{"formula": "Fe1 Pd5 Sb1", "sg": "P4/mmm", "case": "neutral Sb vacancy (V_Sb), 28-atom simulation cell, with respect to the elemental phases", "xc": "AM05", "remark": "doubtful: it includes the strain energy of another functional's geometry", "formation enthalpy [eV]": 3.62}